{"compound": "TaNiSi", "space_group": "Pnma", "system": "(001) surface", "method": "the study of adsorption in HSE06 (starting from r2SCAN's structures)", "Ead of H using HSE06 [eV]": -1.142}
{"compound": "CrHfB4", "space_group": "Cmmm, No. 65", "system": "(131) surface plane", "method": "the study of adsorption in HSE06 (starting from r2SCAN's structures)", "Ead of H using HSE06 [eV]": -1.12}
{"compound": "Nb5S2", "space_group": "I4/mmm, No. 139", "system": "(001) surface plane", "method": "the study of adsorption in HSE06 (starting from r2SCAN's structures)", "Ead of H using HSE06 [eV]": 0.37}
{"compound": "Pd3Sn4", "space_group": "C2/m", "system": "(001) surface", "method": "the study of adsorption in HSE06 (starting from r2SCAN's structures)", "Ead of H using HSE06 [eV]": 0.07, "E_ads of CO (HSE06) [eV]": -0.759, "difference in adsorption energy (H minus CO) at the HSE06 level [eV]": 0.83}
{"compound": "AlZn3Hf2", "space_group": "R-3m, No. 166", "system": "(0001) surface plane", "method": "the study of adsorption in HSE06 (starting from r2SCAN's structures)", "Ead of H using HSE06 [eV]": -0.78}
{"compound": "PdIrB", "space_group": "Fdd2, No. 43", "system": "(010) surface plane", "method": "the study of adsorption in HSE06 (starting from r2SCAN's structures)", "Ead of H using HSE06 [eV]": -0.68, "Ead of S using HSE06 [eV]": -2.015, "HSE06 adsorption energy difference ΔE_H* − ΔE_S* [eV]": 1.34}
{"compound": "AlZr3N", "space_group": "Cmcm, No. 63", "system": "(010) surface plane", "method": "the study of adsorption in HSE06 (starting from r2SCAN's structures)", "Ead of H using HSE06 [eV]": -0.644}
{"compound": "TaTl3Se4", "space_group": "I-43m, No. 217", "system": "(110) surface plane", "method": "the study of adsorption in HSE06 (starting from r2SCAN+rVV10's structures)", "Ead of H using HSE06 [eV]": 1.61}
{"compound": "Zr2TcRu", "space_group": "Fm-3m", "system": "(110) surface", "method": "the study of adsorption in HSE06 (starting from r2SCAN's structures)", "Ead of H using HSE06 [eV]": -1.334}
{"compound": "AgSbP2Te6", "space_group": "R-3, No. 148", "system": "(0001) surface plane", "method": "the study of adsorption in HSE06 (starting from r2SCAN+rVV10's structures)", "remark": "at this coverage", "Ead of H using HSE06 [eV]": 0.75}
{"compound": "Ti2MoIr", "space_group": "Fm-3m", "system": "(110) surface", "method": "the study of adsorption in HSE06 (starting from r2SCAN's structures)", "Ead of H using HSE06 [eV]": -1.284}
{"compound": "Ti2AlN", "space_group": "P63/mmc", "system": "(10-10) surface", "method": "the study of adsorption in HSE06 (starting from r2SCAN's structures)", "Ead of H using HSE06 [eV]": -0.87, "Ead of N using HSE06 [eV]": -1.88, "HSE06 adsorption energy difference ΔE_H* − ΔE_N* [eV]": 1.01}
{"compound": "InCu3La3", "space_group": "Cmcm, No. 63", "system": "(130) surface plane", "method": "the study of adsorption in HSE06 (starting from r2SCAN's structures)", "Ead of H using HSE06 [eV]": -0.91, "E_ads of CH3 (HSE06) [eV]": 0.06, "difference in adsorption energy (H minus CH3) at the HSE06 level [eV]": -0.97}
{"compound": "Hf3Ta2Ge3", "space_group": "P63/mcm", "system": "(0001) surface", "method": "the study of adsorption in HSE06 (starting from r2SCAN's structures)", "Ead of H using HSE06 [eV]": -1.634}
{"compound": "VTiN", "space_group": "P4/nmm, No. 129", "system": "(001) surface plane", "method": "the study of adsorption in HSE06 (starting from r2SCAN's structures)", "Ead of H using HSE06 [eV]": 0.25, "E_ads of OH (HSE06) [eV]": -0.365, "difference in adsorption energy (H minus OH) at the HSE06 level [eV]": 0.62}
{"compound": "famatinite-type GaIn3As4", "system": "(102) surface plane", "method": "the study of adsorption in HSE06 (starting from r2SCAN+rVV10's structures)", "Ead of H using HSE06 [eV]": 0.63}
{"compound": "Hf2YN3", "space_group": "P-3m1, No. 164", "system": "(10-12) surface plane", "method": "the study of adsorption in HSE06 (starting from r2SCAN's structures)", "Ead of H using HSE06 [eV]": -0.60}